Calculated properties

C diffusion along the Σ5 (001) twist grain boundary in fcc Rh was studied in RPBE (remark: the same calculation in r2SCAN missed its lab check; may depend on the cell's width), where its [-130] diffusion activation energy, migration plus any defect formation equals 0.95 eV, its minimum activation energy over directions, referenced to bulk diffusion equals -0.59 eV and its activation energy in the easiest direction minus the bulk value, plus the segregation energy equals -1.05 eV. W self-diffusion along the Σ5 (310)[001] symmetric tilt grain boundary in bcc W was studied in r²SCAN (remark: this method missed its lab check), where its [001] diffusion activation energy, migration plus any defect formation equals 3.37 eV, its [1-30] diffusion activation energy, migration plus any defect formation equals 4.05 eV and its minimum activation energy over directions, referenced to bulk diffusion equals -2.12 eV. Cu diffusion along the (10-13)[1-210] symmetric tilt grain boundary in hcp Ru was studied in GGA-PBEsol (remark: the same calculation in r2SCAN missed its lab check), where its [1-210] diffusion activation energy, migration plus any defect formation equals 3.31 eV, its [30-3-2] diffusion activation energy, migration plus any defect formation equals 5.21 eV, its minimum activation energy over directions, referenced to bulk diffusion equals -1.71 eV and its activation energy in the easiest direction minus the bulk value, plus the segregation energy equals -2.33 eV. Within GGA-PBEsol, GB diffusion of Cu in the Σ5 (210)[001] symmetric tilt GB of fcc Al (remark: the same calculation in r2SCAN missed its lab check) is found to have a [001] diffusion activation energy, migration plus any defect formation of 0.77 eV, a [1-20] diffusion activation energy, migration plus any defect formation of 1.06 eV, a minimum activation energy over directions, referenced to bulk diffusion of -0.57 eV and an activation energy in the easiest direction minus the bulk value, plus the segregation energy of -1.18 eV. GB diffusion of Se in the Σ5 (310)[001] symmetric tilt GB of fcc Ag was studied in GGA-PBEsol (remark: the same calculation in r2SCAN missed its lab check; may depend on the cell's width), where its [001] diffusion activation energy, migration plus any defect formation equals 0.68 eV, its minimum activation energy over directions, referenced to bulk diffusion equals -0.80 eV and its activation energy in the easiest direction minus the bulk value, plus the segregation energy equals -1.31 eV. Within r²SCAN, Cu self-diffusion along the Σ5 (310)[001] symmetric tilt grain boundary in fcc Cu (remark: this method missed its lab check) is found to have a [001] diffusion activation energy, migration plus any defect formation of 0.62 eV, a [1-30] diffusion activation energy, migration plus any defect formation of 0.99 eV and a minimum activation energy over directions, referenced to bulk diffusion of -1.35 eV.